First-principles data

compound, theory, remark, result
"one Sb atom on free-standing monolayer 1H-MoS2 with a 21.8° tilt boundary of pentagons and heptagons, with Mo-Mo bonds", HSE06+rVV10 on r2SCAN+rVV10 geometries, the same calculation in r2SCAN+rVV10 missed its lab check; the saddle is unconfirmed, "transition-state energy relative to the isolated atom, for passage through the sheet -0.55 eV; energy difference between the penetration transition state and an adatom on the pristine sheet, positive if the transition state is higher -0.25 eV"
addition reaction MoO2Br2 + BCl3 → MoO(BCl2O)Br2Cl in the gas phase, ωB97X-D3(BJ), -, "ΔS‡ (298 K, 1 bar, singlet path, vs. separated reactants) -178.6 J/(mol K); zero-point energy of the singlet transition state relative to the separated reactants 2.4 kJ mol⁻¹"